First-principles data

r2SCAN run on YAl3N4 (No. 156), carbon replacing nitrogen (site 2 of 4), on 1 of 16 sublattice sites finished: net μ_spin per cell = 1 μ_B, largest on-site spin moment = 0.313 μ_B
PBE+D3 run on Zn2SSe (R3m), Sb substituting for S, 1 in 7 finished: net μ_spin per cell = 1 μ_B, largest on-site spin moment = 0.510 μ_B